First-principles data

Q: What does WC give for Sr₂ZnP₂ in I4/mmm, no. 139 (remark: doubtful: it includes the strain energy of another functional's geometry)?
A: The heat of formation is -0.85 eV/atom.

Q: What does SevenNet-l3i5 (machine-learned potential) give for rock-salt BP?
A: The heat of formation is 0.77 eV/atom.
In the lab, BP (phase not stated) shows a formation enthalpy of -27.6 kcal/mol (298 K, crystalline, fluorine bomb calorimetry).

Task: estimate the PBE+rVV10L result for HfMoWC₂ in R3m, no. 160 (remark: doubtful: it includes the strain energy of another functional's geometry).
Answer: heat of formation -0.23 eV/atom

Q: What does PBEsol+D3(BJ) give for BaCa₂Sb₂ in P3̄m1, no. 164?
A: The heat of formation is -1.05 eV/atom.

Q: What does PBEsol give for Ti₂VCN₂ in I4/mmm, no. 139?
A: The heat of formation is -1.44 eV/atom.

Q: What does PET-OMAD-S (machine-learned potential) give for Mg₄AgAu₃ in Im3̄m, no. 229?
A: The heat of formation is -0.51 eV/atom.

Q: What does PBEsol give for Co₂ZrSi₂ in I4/mmm, no. 139?
A: The heat of formation is -0.89 eV/atom.

Task: estimate the r2SCAN result for Mo₃Ag in Cmmm, no. 65.
Answer: heat of formation 0.26 eV/atom

Task: estimate the r2SCAN result for Ti2HfCN2 in I4/mmm.
Answer: heat of formation -1.61 eV/atom

Q: What does MACE-MPA-0 (machine-learned potential) give for LaRhSi₃ in I4mm, no. 107?
A: The heat of formation is -0.85 eV/atom.

Task: estimate the r2SCAN result for perovskite Ti₃AlC.
Answer: heat of formation -0.70 eV/atom

Q: What does SCAN give for GaAl₂PAs₂ in P3m1, no. 156 (remark: doubtful: it includes the strain energy of another functional's geometry)?
A: The heat of formation is -0.57 eV/atom.